Computed values

formula & functional & r‡(H–H), breaking bond [Å] & imaginary frequency of the transition state (magnitude, rigid slab) [cm-1] & net Bader charge of the adsorbate at the transition state [e] & change in forward activation energy on including zero-point energy [eV] \\
\hline
reaction H2* → 2 H* on Ni/Si-terminated NiSi(010) (axes b < a < c) & rev-vdW-DF2 & 1.38 & 795 & -0.20 & -0.09 \\